Formula & Space group & Method & Result \\
\hline
Ga$_3$Pt$_2$Sc$_2$Sn & Cm & r²SCAN & color coordinate L* 78; a* coordinate in CIELAB color space 1; CIE 1976 b* coordinate 3; CIELAB chroma C* 3 \\
IrRuTe$_4$ & P2/m & r²SCAN & single-crystal elastic constant C46 2.0 GPa \\
Ba$_2$NbO$_6$Y & Fm$\bar{3}$m & r²SCAN & EFG V$_{zz}$ (Ba) 0.00 ×10²¹ V/m²; EFG V$_{zz}$ (Y) 0.00 ×10²¹ V/m²; EFG V$_{zz}$ (Nb) 0.00 ×10²¹ V/m²; EFG V$_{zz}$ (O) -1.18 ×10²¹ V/m²; (V$_{xx}$ − V$_{yy}$)/V$_{zz}$ at the O site 0.00; unsigned quadrupole coupling constant (QCC) of O 0.732 MHz \\
C$_{11}$H$_{12}$OS$_2$ & P$\bar{1}$ & r²SCAN+rVV10 & single-crystal elastic constant C11 19.5 GPa; single-crystal elastic constant C12 10.2 GPa; single-crystal elastic constant C13 11.2 GPa; single-crystal elastic constant C22 15.1 GPa; single-crystal elastic constant C23 8.9 GPa; single-crystal elastic constant C33 15.1 GPa \\
I$_6$In$_3$K$_2$Li & C2/m & r²SCAN+rVV10 & nearest-neighbour bond length d(Li–I) 3.03 Å; nearest-neighbour bond length d(In–I) 3.38 Å; nearest-neighbour bond length d(K–I) 3.44 Å \\
V2WZn & P4/mmm & r²SCAN & magnitude of the V spin magnetic moment with spin-orbit coupling 0.92 μB \\
ZnGa5 & P4/mmm & r²SCAN & plasma energy 10.75 eV; rms Fermi velocity ⟨v_F²⟩^(1/2) 15.9 ×10⁵ m/s; electrical resistivity times electron MFP 7.14 ×10⁻¹⁶ Ω m²; minimum plasma frequency 10.07 eV; largest intraband plasma frequency 11.07 eV; figure of merit ρλ along the optimal transport axis 6.79 ×10⁻¹⁶ Ω m² \\
YbZn$_{11}$ & I4$_1$/amd & r²SCAN & density of states at the Fermi level with spin-orbit coupling 0.34 per eV per atom \\